A neutral In-on-Br antisite defect (4-fold site) in SrInClBr<sub>2</sub> (P2<sub>1</sub>/m) (30-atom supercell, elemental reference states) was studied in PBEsol (remark: doubtful: the cell, or its vacuum, may be too small for this result), where its formation enthalpy equals 3.36 eV.